Simulation summary

Crystal	System	Functional	Remark	Energy of the interstitial N above the most stable state of N there [eV]
N diffusion along the coincidence interface of Mo(110) with bcc Ta(110)	matched at 9:8 surface cells, rotated by 19.5°, Ta strained by 1.1% and 1.1%	DFT (r2SCAN)	this method missed its lab check; an idealized interface; metastable, as the host can rebuild around the defect; the defect probably lies lower away from the interface; an atom of the conductor has entered the other material	0.00